DFT results

As1 Cd1 P1 Si1 (Cc, #9) was studied in r2SCAN+rVV10, where its volumetric mass density equals 4.59 g/cm³, its signed distance to the hull of all other phases (positive above) equals 3 meV per atom and its cohesive energy Ec equals 3.42 eV atom⁻¹.
orthorhombic Y2W3O12 (Pbcn) was studied in r2SCAN with the gap of HSE06, with independent particles, where its max. principal optical refractive index extrapolated to zero photon energy equals 1.69 and its single-oscillator energy E0 equals 9.8 eV.